DFT results

Q: What does r2SCAN give for BeCdSi2As4 (I-4)?
A: The lattice contribution to the thermal conductivity at room temperature, maximized over direction (Boltzmann equation, r2SCAN functional) is 17.76 W/(m K).

Q: What does r2SCAN+rVV10 give for ordered Hg0.5Cd0.25Zn0.25S (I-4) (temperature: 300)?
A: The lattice contribution to the thermal conductivity at room temperature, maximized over direction (Boltzmann equation, r2SCAN functional) is 0.67 W/(m K), the κ_L (avg., isotopically pure, 300 K, r2SCAN-BTE) is 0.66 W/(m K), the four-phonon scattering rate of heat-carrying phonons normalized to their total rate at room temperature (Boltzmann equation, r2SCAN functional) is 41.4 %, the phonon mean free path at 50% cumulative lattice thermal conductivity at room temperature (BTE, r2SCAN) is 6.3 nm, the κ_L along a at room temperature (BTE, r2SCAN) is 0.64 W/(m K) and the lattice thermal conductivity along the b axis at room temperature (BTE, r2SCAN) is 0.64 W/(m K).

Task: estimate the r2SCAN result for CuBe2GaSe4 (I-42m).
Answer: lattice contribution to the thermal conductivity at room temperature, maximized over direction (Boltzmann equation, r2SCAN functional) 17.75 W/(m K)

Q: What does r2SCAN give for YAl3N4 (Cm)?
A: The lattice contribution to the thermal conductivity at room temperature, maximized over direction (Boltzmann equation, r2SCAN functional) is 43.18 W/(m K).

Q: What does r2SCAN+rVV10 give for SrCdSnSe4 (Ama2)?
A: The lattice contribution to the thermal conductivity at room temperature, maximized over direction (Boltzmann equation, r2SCAN functional) is 1.25 W/(m K).

Q: What does r2SCAN give for ordered HgSn0.5Si0.5P2 (I-4)?
A: The lattice contribution to the thermal conductivity at room temperature, maximized over direction (Boltzmann equation, r2SCAN functional) is 2.12 W/(m K).

Task: estimate the r2SCAN+rVV10 result for AgCuHgSiS4 (I-4).
Answer: lattice contribution to the thermal conductivity at room temperature, maximized over direction (Boltzmann equation, r2SCAN functional) 0.80 W/(m K)

Q: What does r2SCAN give for Ba6ZrS8 (Fm-3m)?
A: The lattice contribution to the thermal conductivity at room temperature, maximized over direction (Boltzmann equation, r2SCAN functional) is 2.43 W/(m K).

Q: What does r2SCAN+rVV10 give for La3ScSe6 (R-3)?
A: The lattice contribution to the thermal conductivity at room temperature, maximized over direction (Boltzmann equation, r2SCAN functional) is 2.03 W/(m K).

Task: estimate the r2SCAN+rVV10 result for LiLuTeS (P3m1).
Answer: lattice contribution to the thermal conductivity at room temperature, maximized over direction (Boltzmann equation, r2SCAN functional) 12.44 W/(m K)

Task: estimate the r2SCAN result for Sr2La2O5 (Cmce).
Answer: lattice contribution to the thermal conductivity at room temperature, maximized over direction (Boltzmann equation, r2SCAN functional) 2.30 W/(m K)

Task: estimate the r2SCAN result for Ba2S3 (I41md).
Answer: lattice contribution to the thermal conductivity at room temperature, maximized over direction (Boltzmann equation, r2SCAN functional) 0.74 W/(m K)

Task: estimate the r2SCAN+rVV10 result for In2AlSb3 (I-4m2).
Answer: lattice contribution to the thermal conductivity at room temperature, maximized over direction (Boltzmann equation, r2SCAN functional) 13.62 W/(m K)

Q: What does r2SCAN give for Cu2BeSiS4 (I-42m)?
A: The lattice contribution to the thermal conductivity at room temperature, maximized over direction (Boltzmann equation, r2SCAN functional) is 10.45 W/(m K).

Q: What does r2SCAN give for NaP4N7 (C2/c)?
A: The lattice contribution to the thermal conductivity at room temperature, maximized over direction (Boltzmann equation, r2SCAN functional) is 29.04 W/(m K).

Q: What does r2SCAN+rVV10 give for olivine-type Mg2GeSe4?
A: The lattice contribution to the thermal conductivity at room temperature, maximized over direction (Boltzmann equation, r2SCAN functional) is 4.13 W/(m K).